| crystal | space group | case | method | remark | result |
|---|---|---|---|---|---|
| monoclinic ordered Hg0.5Cd0.5O | C2/m | - | r2SCAN+SOC | The undoped crystal's own electrons and holes change the coefficient by 10 μV/K or more up to 10¹⁸ per cm³ at 900 K, and the second set's often at heavier doping and lower temperature too. Those values hang on the gap, and on giving electrons and holes the same relaxation time. r2SCAN usually makes a gap too narrow. HSE06 gives these bands a gap of 1.97 eV | intrinsic thermopower along the most conductive direction at 600 K -460 μV K⁻¹; intrinsic thermopower along the most conductive direction at 900 K -293 μV K⁻¹; 600 K undoped thermopower along the axis of second-highest σ -362 μV K⁻¹; 900 K undoped thermopower along the axis of second-highest σ -237 μV K⁻¹; 600 K undoped thermopower along the axis of third-highest σ -384 μV K⁻¹; 900 K undoped thermopower along the axis of third-highest σ -224 μV K⁻¹ |
| O'-form O5P2 | - | - | r2SCAN+rVV10 | without LO-TO splitting | highest optical phonon frequency at Γ 1403 cm⁻¹ |
| monoclinic K2P2S7Sm | C2 | - | r2SCAN and r2SCAN+rVV10 | - | largest component of the Pockels tensor 1.40 pm/V; largest product of the cubed refractive index and the Pockels coefficient 12.5 pm/V; maximum electro-optic figure of merit n³r/ε (ε along the field) 1.30 pm/V |
| triclinic AgF6Zr | P-1 | - | r2SCAN and HSE06 | - | static ε_r 9 |
| alpha-Mg2O7V2 | - | n-type conduction | HSE06+SOC | The electrons are so heavy that they may hop rather than move in bands, which the calculation assumes | Seebeck coefficient (1e+18 cm⁻³ doping, 300 K) -808 μV K⁻¹; Seebeck coefficient (1e+19 cm⁻³ doping, 300 K) -610 μV K⁻¹; Seebeck coefficient (1e+20 cm⁻³ doping, 300 K) -411 μV K⁻¹; Seebeck coefficient (1e+21 cm⁻³ doping, 300 K) -215 μV K⁻¹ |
| rhombohedral AlAsSZn | R3m | - | r²SCAN | signs depend on the cell's orientation | second-order non-linear optical coefficient d33 -18.5 pm/V; second-order non-linear optical coefficient d22 14.4 pm/V; second-order non-linear optical coefficient d31 12.9 pm/V |
| tetragonal AgF6InMg | P42nm | - | r²SCAN | - | convex hull distance ΔE_hull 39 meV per atom; E_coh per atom 4.12 eV atom⁻¹; ρ 4.80 g/cm3 |
| Ba3Ge2N2 | P21/m | - | HSE06+SOC | - | intrinsic σ/τ along the most conductive axis at 300 K 270 ×10¹⁸ per Ω m s; intrinsic σ/τ along the most conductive axis at 600 K 270 ×10¹⁸ per Ω m s; intrinsic σ/τ along the most conductive axis at 900 K 270 ×10¹⁸ per Ω m s; σ/τ (no doping, second principal direction, T = 300 K) 9.4 ×10¹⁸ per Ω m s; σ/τ (no doping, second principal direction, T = 600 K) 9.3 ×10¹⁸ per Ω m s; σ/τ (no doping, second principal direction, T = 900 K) 9.3 ×10¹⁸ per Ω m s |